According to HISS, interstitial Si atom in the vicinity of the SiO2/Si3N4 interface (2.4 Å into amorphous Si3N4 from interface 1, bonded to 2 N + 1 O + 1 Si at charge +2 and to 2 N + 1 Si at charge -2) (remark: one site in one model; a metastable level in HSE06; includes a wider rearrangement of the stack; the defect moves or rebonds away from this site; its depth differs with its charge; the same calculation in HSE06 missed its lab check) has a transition level above valence band of amorphous Si3N4 (0/-1) of 3.91 eV and a transition level above valence band of amorphous Si3N4 (-1/-2) of 3.93 eV.